First-principles data

An N atom (bonded to 2 C and Si, and to Si of the surface) of intact adsorbed SiMe2(NMe2)2 on SiO2 (amorphous, dried, strained and exposed Si, free OH: 1.4/nm²) (θ = 0.69 nm⁻²) was studied in PBEsol ΔSCF on r2SCAN+rVV10 geometries (remark: not checked against measurements; one small patch, and a learned potential made the glass; the surface is metastable, as it has a lower form), where its N 1s CLS (ref.: N bonded to 2 C and 1 Si in BDMADMS gas) equals 2.32 eV.